Within WC, PdNi2Al (space group P4/mmm) (at 5 GPa) is found to have a density of states within about 0.2 eV of the Fermi level of 0.875 states/eV per atom, a mean Fermi velocity of 2.623 10⁵ m/s, a spin polarisation near the Fermi level of -41.91 % and a largest spin moment on one atom of 0.296 μB.

Within r²SCAN, rhombohedral Mg2SnGeS6 (space group R3) is found to have a formation energy of -0.85 eV per atom.

Within PET-MAD-S 1.6 (machine-learned potential), rhombohedral LiAuH2 (space group R-3m) is found to have a shear modulus (Hill average) of 17.50 GPa, a Young's modulus (Hill average) of 45.36 GPa, an elastic constant C11 of 56.31 GPa, an elastic constant C12 of 23.41 GPa, an elastic constant C13 of 21.61 GPa and an elastic constant C33 of 94.49 GPa.

trigonal NiPtBi2 (space group P-3m1) was studied in r²SCAN (remark: without LO-TO splitting), where its highest zone-center phonon equals 202 cm⁻¹.